Calculated properties

MACE-MPA-0 (machine-learned potential) run on Mn2Pd4InAs (R-3m) (remark: without LO-TO splitting) finished: highest Γ-point phonon frequency = 172 cm-1
PBEsol+DMFT run on NiO (R-3m), +0.75% uniaxial strain along [1-100] finished: largest paramagnetic-state d-shell local moment at long times = 1.878 μB, largest unscreened (instantaneous) d-shell local moment = 1.908 μB
DFT-PBEsol run on CoAg3Au3In5 (P3m1) finished: formation energy from the elements = 0.07 eV per atom
DFT (r2SCAN) run on ScTiPd6 (P4/mmm), -2% equibiaxial strain in (001) finished: average volume per atom = 15.0 Å³ per atom